{"compound": "LaPd4Sb", "space_group": "Cmmm", "system": "121Sb Mössbauer spectrum", "method": "DFT (r2SCAN)", "antimony isomer shift referenced to InSb [mm/s]": 2.58, "Sb quadrupole coupling constant [mm/s]": 2.34, "Vzz(Sb) [×10²¹ V/m²]": -5.33, "electric field gradient asymmetry η at the antimony nucleus": 0.65}
{"compound": "monoclinic Ra₂OsO₅(OH)", "space_group": "No. 8", "method": "DFT (r2SCAN)", "Vzz(Ra) [×10²¹ V/m²]": 18.5, "electric field gradient asymmetry η at the radium nucleus": 0.56, "Vzz(H) [×10²¹ V/m²]": 4.15, "electric field gradient asymmetry η at the hydrogen nucleus": 0.02, "abs(CQ) for H [MHz]": 0.287, "maximum hydrogen nuclear quadrupole resonance (NQR) frequency [MHz]": 0.217}
{"compound": "BaMg2MnH8", "space_group": "P42/mmc", "method": "hybrid DFT (HSE06)", "theoretical band gap [eV]": 2.23}
{"compound": "monoclinic Na₂Zn₃F₈", "space_group": "No. 12", "method": "r2SCAN shifted to the HSE06 gap", "n∞": 1.41, "electronic dielectric constant": 2.00, "optical constant n at 589 nm": 1.42, "long-wavelength birefringence": 0.018, "optical birefringence at 589 nm": 0.019, "V-number": 90}
{"compound": "Cu3Ag", "space_group": "P4/mmm", "method": "DFT (r2SCAN)", "Bader partial charge averaged over Cu sites [e]": 0.03, "Bader partial charge averaged over Ag sites [e]": -0.10}
{"compound": "tetragonal Ta₂NiRu", "space_group": "No. 139", "method": "DFT (r2SCAN)", "interband part of Im ε(ω) at a photon energy of 0.5 eV": 66, "interband part of Im ε(ω) at a photon energy of 0.75 eV": 55, "interband part of Im ε(ω) at a photon energy of 1 eV": 49, "interband part of Im ε(ω) at a photon energy of 1.25 eV": 35, "interband part of Im ε(ω) at a photon energy of 1.5 eV": 31, "interband part of Im ε(ω) at a photon energy of 2 eV": 30}
{"compound": "monoclinic Sc₄Mg₃Ag₂", "space_group": "No. 12", "method": "DFT (r2SCAN)", "total magnetic moment per atom [μB per atom]": 0.00}
{"compound": "tetragonal NbV₂Sn", "space_group": "No. 123", "method": "DFT (r2SCAN)", "magnitude of the V spin magnetic moment with spin-orbit coupling [μB]": 1.72}